First-principles data

## MnO2 (P42nm)
DFT (PBE) results
unit-cell parameter a: 4.440 Å
unit cell dimension c: 2.868 Å
mass per unit volume: 5.107 g/cm³
avg. NN distance r_NN: 1.869 Å
experiment: MnO2 (pyrolusite, P42/mnm): density 5 g/cm³

## wurtzite ZnS (P63mc)
DFT (PBEsol) results
unit-cell parameter a: 3.783 Å
unit cell dimension c: 6.211 Å
mass per unit volume: 4.203 g/cm³
avg. NN distance r_NN: 2.320 Å
experiment: a = 3.814, c = 6.258 Å (wurtzite, metastable phase, stable above 1020 C), density 4.09 g/cm³ (wurtzite 2H, X-ray density)

## CuInSn2P4 (I-4), +2.4% strain applied along the [001] axis
DFT (PBEsol) results
unit-cell parameter a: 5.647 Å
unit cell dimension c: 11.66 Å
mass per unit volume: 4.820 g/cm³
avg. NN distance r_NN: 2.378 Å
minimum first-shell coordination distance d_min of P: 2.280 Å
longest center-to-vertex distance in the P coordination polyhedron: 2.552 Å

## KCrF3 (Pm-3m)
DFT (PBEsol) results
unit-cell parameter a: 4.123 Å
mass per unit volume: 3.508 g/cm³
avg. NN distance r_NN: 2.232 Å

## cesium nickel trichloride (P6_3/mmc), +2.4% strain applied along the [0001] axis
r2SCAN meta-GGA results
unit-cell parameter a: 7.187 Å
unit cell dimension c: 6.070 Å
mass per unit volume: 3.644 g/cm³
avg. NN distance r_NN: 2.654 Å
minimum first-shell coordination distance d_min of Cl: 2.418 Å
longest center-to-vertex distance in the Cl coordination polyhedron: 2.418 Å
experiment: unstrained CsNiCl3 (BaNiO3 type, P63/mmc): a = 7.17, c = 5.94 Å

## Ni2Ga4O9 (Pbam)
PBE+U results
unit-cell parameter a: 7.532 Å
unit-cell parameter b: 8.270 Å
unit cell dimension c: 6.353 Å

## sodium manganese dioxide (P-1), +1% strain applied along the [001] axis
DFT (PBE) results
unit-cell parameter a: 2.850 Å
unit-cell parameter b: 3.254 Å
unit cell dimension c: 5.631 Å
mass per unit volume: 4.032 g/cm³
avg. NN distance r_NN: 2.033 Å
minimum first-shell coordination distance d_min of O: 1.919 Å
experiment: unstrained NaMnO2 (β, Pmmn): density 4.2 g/cm³

## ordered Ba0.5Sr0.5TiO3 (P4/mmm)
DFT (PBEsol) results
unit-cell parameter a: 3.941 Å
unit cell dimension c: 7.877 Å
mass per unit volume: 5.655 g/cm³
avg. NN distance r_NN: 2.121 Å